Calculated properties

1. Sr2Y2Ge2O (space group I4/mmm): r²SCAN EFG tensor eigenvalue Vzz for Ge -2.52 ×10²¹ V/m², EFG asymmetry parameter η at the Ge site 0.00, Ge NQCC (absolute value) 11.9 MHz, highest zero-field quadrupole resonance frequency of the Ge nuclei 1.99 MHz, EFG tensor eigenvalue Vzz for O 1.61 ×10²¹ V/m², EFG asymmetry parameter η at the O site 0.00
2. Na3Li3HgBr8 (space group R-3m): r²SCAN+rVV10 EFG tensor eigenvalue Vzz for Na -0.163 ×10²¹ V/m², EFG asymmetry parameter η at the Na site 0.89, Na NQCC (absolute value) 0.410 MHz, highest zero-field quadrupole resonance frequency of the Na nuclei 0.230 MHz, EFG tensor eigenvalue Vzz for Li -0.008 ×10²¹ V/m², EFG asymmetry parameter η at the Li site 0.04